DFT results

crystal, space group, system, lab value, theory, remark, result
L12 AgPd3, -, -, -, DFT-PBE, -, S-wave velocity of the polycrystalline material 1.998 km/s; Debye temperature from elastic constants 266.6 K
SiGe2P4, P2_1/m, -, -, PET-OMAD-S (machine-learned potential), -, highest zone-center phonon frequency of the computed cell 496.1 cm⁻¹
(11-20)-oriented Au2Ge2Te5 surface, P-3m1, 8.4 Å thick film, -, DFT-PBE, -, N(E) within ~0.2 eV of EF 0.429 states/eV per atom
NiAg, -, "thin film exposing the (110) face, thickness ≈ 8 Å, Cu substituted for the outermost Ag", -, DFT-PBEsol, -, net magnetization 0.18 μ_B/atom
(0001)-oriented C40 CrSi2 surface, -, 6.4 Å thick film, "bulk CrSi2 (C40, P6222): band gap = 0.35 eV (thermal gap, resistivity and Hall effect)", DFT-r2SCAN, doubtful, calculated band-gap energy 0.00 eV
ZrTa2C3, Immm, -, -, DFT-r2SCAN, -, cell length a 3.206 Å; b-axis length 4.545 Å; c 9.634 Å
A15 Zr3Au, -, "Ag-on-Au substitution, 1 out of 8", -, DFT-PBEsol, -, energy of substitution 1.35 eV
zinc-blende SiGe, F-43m, -, "Si0.5Ge0.5 (alloy, amorphous): optical gap = 1.43 eV (film, hydrogenated a-Si,Ge:H, about 50 at.% Ge, magnetron sputtered, Tauc plot)", DFT-HSE06, -, calculated band-gap energy 1.11 eV